DFT results

| crystal | symmetry | case | theory | distance from the S atom to its nearest neighbour, Y (charge -4) [Å] | displacement of the S atom from the lattice site (charge -4) [Å] |
|---|---|---|---|---|---|
| rhombohedral YOF | R-3m | S substitutional on O | DD-RSH-CAM | 2.53 | 0.34 |